First-principles data

crystal  space group  theory  remark  result
GeSiON₂  Cm, #8  DFT-r2SCAN  signs depend on the cell's orientation  piezo constant e31 -0.05 C/m2; piezo constant e32 -0.18 C/m2; piezo constant e33 0.32 C/m2; piezo constant e35 0.00 C/m2
BaSrGeO₄  P2₁2₁2₁, #19  DFT-r2SCAN  signs depend on the cell's orientation  piezo constant e14 -0.07 C/m2; piezo constant e25 -0.01 C/m2; piezo constant e36 0.15 C/m2
InSbSe  Cm, #8  r²SCAN+rVV10 and r²SCAN  signs depend on the cell's orientation  piezo constant e11 -0.24 C/m2; piezo constant e12 -0.11 C/m2; piezo constant e13 -0.17 C/m2; piezo constant e15 -0.05 C/m2; piezo constant e24 -0.03 C/m2; piezo constant e26 -0.08 C/m2
ordered Cd₀.₈Zn₀.₂Te  R3m, #160  r²SCAN+rVV10 and r²SCAN  signs depend on the cell's orientation  piezo constant e15 0.04 C/m2; piezo constant e22 0.03 C/m2; piezo constant e31 0.05 C/m2; piezo constant e33 -0.07 C/m2
Ag₂SnTeS₂  Cmc2₁, #36  r²SCAN+rVV10 and r²SCAN  signs depend on the cell's orientation  piezo constant e15 -0.09 C/m2; piezo constant e24 -0.16 C/m2; piezo constant e31 -0.19 C/m2; piezo constant e32 -0.28 C/m2; piezo constant e33 0.24 C/m2
V₂OF₇  Cm, #8  r²SCAN+U+rVV10 and HSE06  signs depend on the cell's orientation  piezo constant e31 0.30 C/m2; piezo constant e32 -0.02 C/m2; piezo constant e33 0.31 C/m2; piezo constant e35 -0.47 C/m2
Cd2Zn2Te3Se  C2  r²SCAN+rVV10 and r²SCAN  signs depend on the cell's orientation  piezo constant e34 0.04 C/m2; piezo constant e36 0.04 C/m2
Cu₂In₂Te₃S  C2, #5  r²SCAN+rVV10 and r²SCAN  signs depend on the cell's orientation  piezo constant e34 0.09 C/m2; piezo constant e36 0.03 C/m2
Sn4OF6  P212121  DFT-r2SCAN  signs depend on the cell's orientation  piezo constant e14 -0.08 C/m2; piezo constant e25 -0.06 C/m2; piezo constant e36 -0.24 C/m2
indium niobium oxide (InNb₃O₉)  P2₁, #4  DFT-r2SCAN  signs depend on the cell's orientation  piezo constant e34 0.87 C/m2; piezo constant e36 -0.69 C/m2
Pr₄Si₃S₁₂  R3c, #161  DFT-r2SCAN  signs depend on the cell's orientation  piezo constant e15 -0.63 C/m2; piezo constant e22 -1.38 C/m2; piezo constant e31 0.14 C/m2; piezo constant e33 -0.29 C/m2
GaPTeSe₃  P1, #1  r²SCAN+rVV10 and r²SCAN  signs depend on the cell's orientation  piezo constant e21 0.17 C/m2; piezo constant e22 0.08 C/m2; piezo constant e23 0.01 C/m2; piezo constant e24 0.03 C/m2; piezo constant e25 0.14 C/m2; piezo constant e26 0.05 C/m2
Cu₃POSe₃  Cm, #8  DFT-r2SCAN  signs depend on the cell's orientation  piezo constant e11 -0.41 C/m2; piezo constant e12 -0.02 C/m2; piezo constant e13 -0.21 C/m2; piezo constant e15 0.30 C/m2; piezo constant e24 0.20 C/m2; piezo constant e26 0.02 C/m2
Sb₂O₂(CO₃)  Cm, #8  r²SCAN+rVV10 and r²SCAN  signs depend on the cell's orientation  piezo constant e31 0.72 C/m2; piezo constant e32 0.45 C/m2; piezo constant e33 1.54 C/m2; piezo constant e35 -0.02 C/m2
Ag₂Al₂Se₃S  C2, #5  DFT-r2SCAN  signs depend on the cell's orientation  piezo constant e34 0.16 C/m2; piezo constant e36 0.17 C/m2
calcium magnesium tungsten oxide (CaMg₂WO₆)  R3, #146  DFT-r2SCAN  signs depend on the cell's orientation  piezo constant e11 -0.54 C/m2; piezo constant e14 0.28 C/m2; piezo constant e15 -0.54 C/m2; piezo constant e22 -0.05 C/m2; piezo constant e31 0.00 C/m2; piezo constant e33 0.19 C/m2